Calculated properties

Compound & Space group & System & Theory & Strain-induced change in total energy [meV/atom] & Mean in-plane stress σ∥ (positive = tensile) [GPa] \\
\hline
KGaSe₂ & C2/c, #15 & +2.4% (001) biaxial strain, out-of-plane dimension fixed & r2SCAN & 3.041 & 0.624 \\